r2SCAN predicts that Ca2MnIr3 (space group #166) has a largest site-resolved magnetic moment of 3.61 Bohr magnetons, a magnetization of 0.00 T, a spin polarization ratio at the Fermi energy (absolute value) of 0.00 % and an energy gain of the FM state over the most stable alternative spin configuration of -38 meV per magnetic atom.
perturbation theory (r²SCAN) predicts that BaIn2Sb4 (space group #62) (temperature: 900, bands: hse06, carriers: holes, doping: 19) has an electronic dielectric constant supplied to AMSET of 19.7.
r²SCAN+rVV10 predicts that the (001) surface of Fe5Sn (space group #65) has a γ_surf of 2.01 J/m2.
r²SCAN+rVV10 predicts that Nd5Mg2 (space group #15) has a volume of 31.4 Å^3/atom.
derived from AMSET without the carriers' screening of phonons (r²SCAN's bands fitted to HSE06's, with spin-orbit coupling), and from the phonons' Boltzmann equation (r²SCAN+rVV10) gives RhTe6Br3 (space group #167) a maximum p-type thermoelectric figure of merit at 600 K (κ_L scaled from 300 K) of 0.623.
r²SCAN+U gives MgMn2(PO4)2F2 (space group #2) a crystal density of 3.43 g/cm^3 and a ΔE vs. competing phases of 55 meV per atom.
r2SCAN predicts that LaPd3In6 (space group #59) has a volume of 22.1 Å^3/atom.
r²SCAN+rVV10 gives Ba3OTe (space group #221) a bulk elastic modulus of 45 GPa.
r²SCAN+U predicts that the (1-10) surface of BiMnO(AsO4) (space group #2) has a γ_surf of 0.61 J/m2.
r2SCAN predicts that MgSi2O5 (space group #55) has a volume of 8.7 Å^3/atom.
r²SCAN+DMFT at 600 K with no U on the anions, paramagnetic, at long wavelengths gives Cs2V5O13 (space group #107) a DMFT refractive index n in the long-wavelength limit of 2.144.
r2SCAN gives Zr8C3N2 (space group R-3m) a G of 89 GPa and an E-modulus of 227 GPa.
r2SCAN gives the (103) surface of NaZnSb (space group #129) an electron work function of 3.35 eV.
r²SCAN+rVV10, quasi-harmonic to first order predicts that CuIn2PS2 (space group #119) has a c-axis CTE at 300 K (r2SCAN) of 4.8 ppm/K.
r²SCAN+rVV10 with the gap of HSE06, with independent particles predicts that chalcopyrite CuGaTe2 has a highest principal refractive index n_max (λ → ∞) of 3.19 and an effective single-oscillator energy of 3.6 eV.
r2SCAN gives NaCa4B3N6 (space group #229) a net spin moment of 0.00 Bohr magnetons per atom.